DFT results

PBEsol on HSE06 geometries gives a W-for-Hf substitution adjacent to an Al-for-Zr substitution (W_Hf–Al_Zr) in hafnium zirconate (HfZrO4) [Pc] (polar orthorhombic phase, Hf and Zr in alternate (001) planes, charge +2, spin 1/2, about C1 symmetry, nucleus: W with 7 O at 1.83 to 2.20 Å, part of the defect, 3.27 Å from the atom with the most spin) (remark: transition-metal guests' couplings missed their lab check; the PAW potential made test molecules' isotropic parts too large; the isotropic part lacks core polarization) a ¹⁸³W isotropic hyperfine coupling constant of -2.10 MHz.

HSE06 hybrid DFT gives Li in an interstitial position adjacent to a Si-for-Hf substitution (Li_i–Si_Hf) in baddeleyite-type hafnium(IV) oxide (charge 0, spin 1/2, about C1 symmetry, nucleus: O with 1 Li at 1.90 Å and 3 Hf at 2.12 to 2.21 Å, 2.73 Å from the atom with the most spin) (remark: this charge is never the stable one) a ¹⁷O hyperfine coupling (A_xx + A_yy + A_zz)/3 of -20.3 MHz, a ¹⁷O dipolar hyperfine coupling T (A∥ = a_iso + 2T) of -4.54 MHz, a ¹⁷O quadrupole coupling constant of 1.05 MHz, an electric field gradient asymmetry parameter of 0.29, a net unpaired spin inside the atomic Voronoi polyhedron of 0.034 electrons and an atomic s spin population ρ_s (PAW sphere) of 0.002 electrons.